DFT results

Calculations on trigonal Ge<sub>2</sub>PbSi (space group P3m1, trigonal) with DFT (PBE) yield an electronic DOS g(E<sub>F</sub>) of 0.238 states/eV per atom and a ⟨v<sub>F</sub>⟩ of 4.328 10⁵ m/s.
Calculations on orthorhombic Al<sub>4</sub>AsPSb<sub>2</sub> (space group Pmm2, orthorhombic) (at 8 GPa) with DFT (PBE) (remark: without LO-TO splitting) yield a highest Γ-point phonon frequency of 434 cm⁻¹.
With DFT (PBEsol), we obtain for hexagonal Se<sub>4</sub>TaV (space group P-6m2, hexagonal) ((0001)-plane biaxial strain: +1.6%) an average DOS within approximately ±0.2 eV of the Fermi level of 0.635 states/eV per atom, a spin polarization P close to the Fermi level of -23.96 % and a maximum atom-resolved spin moment of 1.137 μB.
With DFT (PBE), we obtain for orthorhombic Ba<sub>2</sub>O<sub>6</sub>SnTi (space group Amm2, orthorhombic) (uniaxially strained by +1% along [001]) (remark: doubtful) an orientationally averaged effective hole mass (harmonic average) of 1.204 m_e.
With DFT (PBE), we obtain for tetragonal Hf<sub>2</sub>O<sub>6</sub>PbSr (space group I-42m, tetragonal) (remark: doubtful) an orientationally averaged effective hole mass (harmonic average) of 2.036 m_e.
Calculations on WTi3O8 (space group C2/m) (+1% biaxial strain in the (001) plane) with PET-OMat-S (machine-learned potential) yield a ΔE vs. the undeformed cell of 1.914 meV per atom and an average of the two in-plane principal stresses (tension taken as positive) of 2.780 GPa.
Calculations on orthorhombic NiPdSi<sub>2</sub> (space group Pmn2<sub>1</sub>, orthorhombic) with vdW-DF yield a heat of formation of -0.29 eV/atom.
Calculations on cubic LaAlO3 (space group Pm-3m) (-1.5% uniaxial strain along [110]) with DFT (PBE) yield an electron effective mass m* of 0.56 m_e.